First-principles data

[DFT-HSE06] MgZrN2 (space group #166), native nitrogen interstitial (N_i) (remark: further charges may be stable): transition level ε(+3/+2) measured from the VBM = 0.03 eV, transition level ε(+3/+2) measured down from the CBM = 2.01 eV, transition level ε(+2/+1) measured from the VBM = 0.67 eV, transition level ε(+2/+1) measured down from the CBM = 1.37 eV, transition level ε(+1/−1) measured from the VBM = 1.26 eV, transition level ε(+1/−1) measured down from the CBM = 0.78 eV